InGaAlTe4 [P-421m, tetragonal], P-4 ordering, 33% unlike pairs
functional: r2SCAN meta-GGA
remark: doubtful: it includes the strain energy of another functional's geometry
E_form: -0.38 eV atom⁻¹

TaZrW2C4 [P2/m, monoclinic]
functional: PET-OMAD-S (machine-learned potential)
E_form: -0.38 eV atom⁻¹

Zr5Bi4 [P63/mcm]
functional: rVV10
remark: doubtful: it includes the strain energy of another functional's geometry
E_form: -0.26 eV atom⁻¹

Sn5Mg2Se3Te4 [Imm2, orthorhombic]
functional: PET-OMAD-S (machine-learned potential)
E_form: -0.51 eV atom⁻¹